1. δ-WN, -1% biaxial strain parallel to (10-10): DFT (LDA) density of states within about 0.2 eV of the Fermi level 0.464 states/eV per atom, mean Fermi velocity 7.623 10⁵ m/s, energy relative to the unstrained cell 5.657 meV/atom, mean in-plane stress, positive in tension -9.332 GPa
2. AlNbO4 in F-43m: SOGGA (remark: doubtful) hole mass (harmonic mean over directions) 2.321 m_e
3. Cs2PoBrCl5 in I4mm, +1% biaxial strain in the (100) plane: DFT-PBEsol volume 33.7 Å³/atom
4. hexagonal HfPt6Si4 in #187: PET-OMat-S (machine-learned potential) elastic constant C44 42.11 GPa, Poisson's ratio (Hill average) 0.392, longitudinal speed of sound in a polycrystal 4.169 km/s, transverse speed of sound in a polycrystal 1.758 km/s, elastic Debye temperature 237.0 K
5. D022 VPt3 in I4/mmm, +0.75% uniaxial strain along [110]: WC density of states within about 0.2 eV of the Fermi level 0.945 states/eV per atom, mean Fermi velocity 3.025 10⁵ m/s, spin polarisation near the Fermi level 29.67 %, largest spin moment on one atom 0.570 μB; vs measured: unstrained VPt3 (phase not stated): ordered moment = 1 μB (for V, 1.7 K, atomically ordered)
6. ZrRu4Si3 in P4/mmm: r2SCAN+rVV10 density of states within about 0.2 eV of the Fermi level 0.195 states/eV per atom
7. orthorhombic PF3 in #40: B3PW91 computed band gap 7.70 eV
8. TaNb2SiC4 in P3m1: DFT-PBEsol volume 13.0 Å³/atom
9. monoclinic GaTeCl in #11: rVV10 (remark: without LO-TO splitting) highest zone-center phonon frequency 361 cm-1
10. monoclinic AuAsS2 in #6: SevenNet-l3i5+D3(BJ) (machine-learned potential) (remark: doubtful: it relaxed to a cell whose proportions differ from the given one's by over 8%) formation energy -0.04 eV/atom
11. rhombohedral SrMg2TeO6 in #148, 10 GPa: DD-RSH-CAM computed smallest direct gap 7.982 eV
12. trigonal Sc3Zn2Ga in #164: BEEF-vdW density of states within about 0.2 eV of the Fermi level 0.833 states/eV per atom
13. tetragonal Cs2CaI2Cl2 in #139: PET-MAD-S 1.6 (machine-learned potential) volume 46.5 Å³/atom
14. InGeGaTe3 in I4mm, +2% biaxial strain in the (100) plane, other dimensions held: PET-OMat-S (machine-learned potential) lowest optical phonon at the zone centre (negative if imaginary) -73.19 cm⁻¹
15. chalcopyrite-type CuPN2, uniaxially strained by +2.4% along [001]: DFT-HSE06 computed band gap 3.50 eV
16. orthorhombic In2Te in #63, -2% biaxial strain parallel to (100): PET-OMAD-S (machine-learned potential) volume 28.4 Å³/atom
17. tetragonal RuAl in #141: PBEsol+DMFT largest lasting moment of a d shell in the paramagnet 0.191 μB, largest instantaneous moment of a d shell 1.470 μB, mass enhancement of the quasiparticles 1.238
18. cubic TiNbMoPt in #216, lattice fixed to that of TiNbMoCo: AM05 density of states within about 0.2 eV of the Fermi level 0.844 states/eV per atom, mean Fermi velocity 3.693 10⁵ m/s
19. trigonal SrGa2Ge2 in #164: DFT-r2SCAN volume 23.2 Å³/atom
20. tetragonal SrIrAl4Si2 in #123, lattice fixed to that of CaIrAl4Si2: r2SCAN+SOC density of states within about 0.2 eV of the Fermi level 0.187 states/eV per atom
21. tetragonal GePb3 in #122: DFT (LDA) formation energy 0.21 eV/atom
22. monoclinic Ti2TaMoNb2C6 in #5: DFT-r2SCAN (remark: doubtful: the cell and its end members may not have kept one structure) energy of mixing from TiTaNbC3 and TiMoNbC3 in the Imm2 structure -3.687 meV/atom
23. tetragonal ZnTl2Se4 in #111: DFT-r2SCAN lowest optical phonon at the zone centre (negative if imaginary) 35.90 cm⁻¹, mean lattice thermal conductivity at 300 K 2.958 W/(m K), lattice thermal conductivity across the c axis at 300 K 3.041 W/(m K), lattice thermal conductivity along the c axis at 300 K 2.793 W/(m K), mean lattice thermal conductivity at 300 K with a single isotope of each element 2.989 W/(m K)
24. monoclinic Nb6Cr in #12, uniaxially strained by +0.5% along [100]: HSE12s density of states within about 0.2 eV of the Fermi level 0.923 states/eV per atom, energy relative to the unstrained cell 0.123 meV/atom, uniaxial stress, positive in tension 0.741 GPa
25. tetragonal ordered Mg0.2Zn0.8S0.6Te0.4 in #119: DFT-PBEsol elastic Debye temperature 256.3 K
26. Zr3CuPtNiAl3 in P-6: EAM (force field) bulk modulus 112 GPa
27. orthorhombic ordered CdS0.25Se0.75 in #31, 6 GPa: DFT-HSE06 lattice constant a 8.338 Å, lattice constant b 7.218 Å, lattice constant c 6.804 Å, density 5.829 g/cm³, mean distance to the nearest neighbour 2.513 Å, shortest distance from Cd to its first shell of neighbours 2.475 Å
28. tetragonal Mo2VRh in #123: DFT-r2SCAN density 9.870 g/cm³, mean distance to the nearest neighbour 2.634 Å, lattice constant a 3.057 Å, lattice constant c 6.225 Å, mean distance from the Mo site to its 14 nearest neighbours 2.841 Å
29. rhombohedral Pb4PtS4Se in #166: DFT-PBEsol volume 23.6 Å³/atom
30. triclinic ordered Mo0.5W0.5V4 in #2: DFT-r2SCAN volume 13.7 Å³/atom
31. cubic ordered Ge0.125Si0.875C in #216: DFT-r2SCAN formation energy -0.27 eV/atom
32. orthorhombic ordered Mg0.5Zn0.5S in #33, +0.5% biaxial strain parallel to (001): DFT-PBEsol computed band gap 2.72 eV